At the PET-OMat-S (machine-learned potential) level, B2 CuTi shows a modulus of rigidity (Hill average) of 36.82 GPa, an isotropic Young's modulus in the Voigt–Reuss–Hill (VRH) scheme of 100.4 GPa, an elastic tensor component C11 of 143.7 GPa, an elastic tensor component C12 of 113.0 GPa, an elastic tensor component C44 of 65.20 GPa and a VRH Poisson's ratio of 0.364. When CuTi (amorphous) is measured, the Poisson's ratio is 0.36 (293 K). When CuTi (amorphous) is measured, the Young's modulus is 98.1 GPa.